Computed values

| Crystal | Symmetry | Theory | Remark | Mixing energy relative to In2CO and Al2CO in the P3m1 structure [meV/atom] |
|---|---|---|---|---|
| ordered Al1.5In0.5CO | P3m1 | PBEsol | doubtful: the cell and its end members may not have kept one structure | 107.3 |
| ordered Al0.5In1.5CO | P3m1 | SevenNet-0 (machine-learned potential) | doubtful: the cell and its end members may not have kept one structure | 110.2 |